Computed values

Q: What does r2SCAN give for Ag5SiS4 (space group Pmmn)?
A: The ⟨V_Bader⟩(Ag) is 21.4 Å3, the ⟨V_Bader⟩(Si) is 6.1 Å3 and the ⟨V_Bader⟩(S) is 26.0 Å3.

Q: What does r2SCAN+rVV10 give for Ca2LaSb2 (space group P-3m1)?
A: The ⟨V_Bader⟩(La) is 26.7 Å3, the ⟨V_Bader⟩(Ca) is 16.7 Å3 and the ⟨V_Bader⟩(Sb) is 55.0 Å3.

Task: estimate the r2SCAN result for YSc4Zr (space group Amm2).
Answer: ⟨V_Bader⟩(Y) 30.4 Å3, ⟨V_Bader⟩(Sc) 19.5 Å3 and ⟨V_Bader⟩(Zr) 43.1 Å3

Task: estimate the r2SCAN+rVV10 result for K3Sc2HfTe6 (space group C2/m).
Answer: ⟨V_Bader⟩(K) 21.8 Å3, ⟨V_Bader⟩(Sc) 12.2 Å3, ⟨V_Bader⟩(Hf) 15.7 Å3 and ⟨V_Bader⟩(Te) 45.3 Å3

Q: What does r2SCAN give for Ni8Pd (space group I4/mmm)?
A: The ⟨V_Bader⟩(Ni) is 10.6 Å3 and the ⟨V_Bader⟩(Pd) is 14.5 Å3.

Task: estimate the r2SCAN result for ordered MgHf0.5Zr4.5 (space group P4/mmm).
Answer: ⟨V_Bader⟩(Mg) 6.9 Å3, ⟨V_Bader⟩(Hf) 25.1 Å3 and ⟨V_Bader⟩(Zr) 26.0 Å3

Task: estimate the r2SCAN result for HfMoAl6 (space group P4/mmm).
Answer: ⟨V_Bader⟩(Hf) 16.6 Å3, ⟨V_Bader⟩(Mo) 26.2 Å3 and ⟨V_Bader⟩(Al) 14.0 Å3

Task: estimate the r2SCAN result for TiTaSi2As2 (space group P4mm).
Answer: ⟨V_Bader⟩(Ti) 9.8 Å3, ⟨V_Bader⟩(Ta) 13.8 Å3, ⟨V_Bader⟩(Si) 15.8 Å3 and ⟨V_Bader⟩(As) 20.0 Å3

Q: What does r2SCAN+rVV10 give for C10H20ClNO3 (space group Cc)?
A: The ⟨V_Bader⟩(C) is 7.4 Å3, the ⟨V_Bader⟩(H) is 5.5 Å3, the ⟨V_Bader⟩(O) is 17.0 Å3, the ⟨V_Bader⟩(N) is 7.3 Å3 and the ⟨V_Bader⟩(Cl) is 34.1 Å3.

Task: estimate the r2SCAN result for Ca4YO(BO3)3 (space group Cm).
Answer: ⟨V_Bader⟩(Ca) 11.8 Å3, ⟨V_Bader⟩(Y) 12.8 Å3, ⟨V_Bader⟩(B) 1.6 Å3 and ⟨V_Bader⟩(O) 15.8 Å3

Q: What does r2SCAN give for Ti3CrB4 (space group Pmmm)?
A: The ⟨V_Bader⟩(Ti) is 9.0 Å3, the ⟨V_Bader⟩(Cr) is 15.5 Å3 and the ⟨V_Bader⟩(B) is 9.5 Å3.

Q: What does r2SCAN give for Pt3Zn2Al (space group P-3m1)?
A: The ⟨V_Bader⟩(Pt) is 20.2 Å3, the ⟨V_Bader⟩(Zn) is 10.0 Å3 and the ⟨V_Bader⟩(Al) is 4.9 Å3.

Q: What does r2SCAN+rVV10 give for Ta3Se8Br6 (space group P-1)?
A: The ⟨V_Bader⟩(Ta) is 12.7 Å3, the ⟨V_Bader⟩(Se) is 27.9 Å3 and the ⟨V_Bader⟩(Br) is 35.8 Å3.

Q: What does r2SCAN+rVV10 give for CrMoSe4 (space group P-6m2)?
A: The ⟨V_Bader⟩(Cr) is 10.2 Å3, the ⟨V_Bader⟩(Mo) is 13.8 Å3 and the ⟨V_Bader⟩(Se) is 24.9 Å3.

Q: What does r2SCAN give for Al11S16 (space group P-4m2)?
A: The ⟨V_Bader⟩(Al) is 5.0 Å3 and the ⟨V_Bader⟩(S) is 27.5 Å3.

Task: estimate the r2SCAN+rVV10 result for Cs4AgIBr2 (space group P2/m).
Answer: ⟨V_Bader⟩(Cs) 42.5 Å3, ⟨V_Bader⟩(Ag) 57.6 Å3, ⟨V_Bader⟩(I) 63.0 Å3 and ⟨V_Bader⟩(Br) 49.5 Å3

Q: What does r2SCAN+rVV10 give for BaAg2InTe4 (space group I-42m)?
A: The ⟨V_Bader⟩(Ag) is 25.4 Å3, the ⟨V_Bader⟩(Ba) is 28.1 Å3, the ⟨V_Bader⟩(In) is 22.3 Å3 and the ⟨V_Bader⟩(Te) is 39.6 Å3.

Q: What does r2SCAN give for LiNbO3-type PbZnO3 (space group R3c)?
A: The ⟨V_Bader⟩(Pb) is 14.2 Å3, the ⟨V_Bader⟩(Zn) is 9.2 Å3 and the ⟨V_Bader⟩(O) is 12.5 Å3.

Task: estimate the r2SCAN result for Dion–Jacobson CsBiNb2O7.
Answer: ⟨V_Bader⟩(Cs) 33.2 Å3, ⟨V_Bader⟩(Bi) 17.0 Å3, ⟨V_Bader⟩(Nb) 9.6 Å3 and ⟨V_Bader⟩(O) 14.6 Å3

Q: What does r2SCAN give for MgGa2S4 (space group P-42m)?
A: The ⟨V_Bader⟩(Mg) is 6.4 Å3, the ⟨V_Bader⟩(Ga) is 12.5 Å3 and the ⟨V_Bader⟩(S) is 30.6 Å3.

Task: estimate the r2SCAN+rVV10 result for Ba2Ag3BiSb4 (space group P-4m2).
Answer: ⟨V_Bader⟩(Ba) 29.2 Å3, ⟨V_Bader⟩(Ag) 23.5 Å3, ⟨V_Bader⟩(Bi) 31.3 Å3 and ⟨V_Bader⟩(Sb) 33.3 Å3

Q: What does r2SCAN give for Hf4ZnInC2 (space group P-6m2)?
A: The ⟨V_Bader⟩(Hf) is 14.2 Å3, the ⟨V_Bader⟩(Zn) is 23.6 Å3, the ⟨V_Bader⟩(In) is 27.3 Å3 and the ⟨V_Bader⟩(C) is 14.0 Å3.

Task: estimate the r2SCAN result for Y2CTe (space group R-3m).
Answer: ⟨V_Bader⟩(Y) 15.2 Å3, ⟨V_Bader⟩(C) 22.7 Å3 and ⟨V_Bader⟩(Te) 36.5 Å3

Q: What does r2SCAN+rVV10 give for C15H13N3O5 (space group P-1)?
A: The ⟨V_Bader⟩(C) is 10.2 Å3, the ⟨V_Bader⟩(H) is 4.9 Å3, the ⟨V_Bader⟩(O) is 15.4 Å3 and the ⟨V_Bader⟩(N) is 10.6 Å3.

Task: estimate the r2SCAN result for Ag2BiZnF8 (space group P2/m).
Answer: ⟨V_Bader⟩(Ag) 16.8 Å3, ⟨V_Bader⟩(Bi) 17.3 Å3, ⟨V_Bader⟩(Zn) 9.0 Å3 and ⟨V_Bader⟩(F) 13.6 Å3

Q: What does r2SCAN+rVV10 give for Cs3SbSe3 (space group P213)?
A: The ⟨V_Bader⟩(Cs) is 40.4 Å3, the ⟨V_Bader⟩(Sb) is 36.8 Å3 and the ⟨V_Bader⟩(Se) is 44.4 Å3.

Q: What does r2SCAN give for TiMnCu4Zn2 (space group P4/mmm)?
A: The ⟨V_Bader⟩(Ti) is 10.1 Å3, the ⟨V_Bader⟩(Mn) is 11.6 Å3, the ⟨V_Bader⟩(Cu) is 14.0 Å3 and the ⟨V_Bader⟩(Zn) is 13.1 Å3.

Task: estimate the r2SCAN result for TlZnPdF6 (space group Imma).
Answer: ⟨V_Bader⟩(Tl) 35.8 Å3, ⟨V_Bader⟩(Zn) 8.4 Å3, ⟨V_Bader⟩(Pd) 12.2 Å3 and ⟨V_Bader⟩(F) 14.6 Å3

Q: What does r2SCAN give for CaGa4 (space group I4/mmm)?
A: The ⟨V_Bader⟩(Ca) is 14.9 Å3 and the ⟨V_Bader⟩(Ga) is 21.1 Å3.

Task: estimate the r2SCAN result for Fe3Ni6Ir (space group P21/m).
Answer: ⟨V_Bader⟩(Fe) 10.5 Å3, ⟨V_Bader⟩(Ni) 11.1 Å3 and ⟨V_Bader⟩(Ir) 15.8 Å3

Task: estimate the r2SCAN+U+rVV10 result for TlTi2Br6 (space group C2/m).
Answer: ⟨V_Bader⟩(Tl) 33.3 Å3, ⟨V_Bader⟩(Ti) 11.3 Å3 and ⟨V_Bader⟩(Br) 36.9 Å3

Q: What does r2SCAN give for K2CAsPO7 (space group P21/m)?
A: The ⟨V_Bader⟩(K) is 19.9 Å3, the ⟨V_Bader⟩(C) is 3.5 Å3, the ⟨V_Bader⟩(As) is 17.2 Å3, the ⟨V_Bader⟩(P) is 3.0 Å3 and the ⟨V_Bader⟩(O) is 17.0 Å3.